{"compound": "Al1 F9 Sc2", "space_group": "P3̄m1", "method": "r2SCAN shifted to the HSE06 gap", "photon energy at which the direct absorption coefficient reaches 1 μm⁻¹ [eV]": 9.18, "calculated onset energy in excess of the band gap Eg [eV]": 0.20, "photon energy at which the direct absorption coefficient reaches 10 μm⁻¹ [eV]": 9.35, "absorption coefficient at 589 nm from direct transitions [per μm]": 0.00, "theoretical maximum power conversion efficiency of a 0.5 μm thick solar cell from direct absorption [%]": 0.0}
{"compound": "Ge2 Ir1 Ru1 Sr1", "space_group": "I4̄m2", "method": "r2SCAN", "g(EF) [per eV per atom]": 0.43}
{"compound": "Sr2MnTeO6", "space_group": "I4/m", "method": "r2SCAN+U", "energy offset ΔE to the next same-spin valence band [eV]": 0.63}
{"compound": "Hf3ZrPt4", "space_group": "Pm", "method": "r2SCAN", "average interband contribution to Im(ε) in the 800–2500 nm range": 29}
{"compound": "Cs2HfTe3O12", "space_group": "R-3m", "method": "r2SCAN", "effective mass of conduction electrons within the a–b plane [m_e]": 0.45, "effective electron mass in the c direction [m_e]": 0.39}
{"compound": "Ni2 Te3", "space_group": "R3̄c", "method": "r2SCAN", "density of states at the Fermi energy including spin-orbit interaction [per eV per atom]": 0.57}
{"compound": "Ga3 Sr2 Zn2", "space_group": "C2/m", "method": "r2SCAN", "mean Sr Bader volume [Å^3]": 21.6, "mean Zn Bader volume [Å^3]": 25.3, "mean Ga Bader volume [Å^3]": 25.5}
{"compound": "Ag1 Ir1 O4", "space_group": "P1̄", "method": "r2SCAN", "plasma frequency [eV]": 0.99, "root mean square (RMS) electron velocity on the Fermi surface [×10⁵ m/s]": 1.38, "electrical resistivity times electron MFP [×10⁻¹⁶ Ω m²]": 76.8, "smallest principal plasma frequency [eV]": 0.70, "ħω_p (max) [eV]": 1.22, "ρλ along the most favorable axis [×10⁻¹⁶ Ω m²]": 52.0}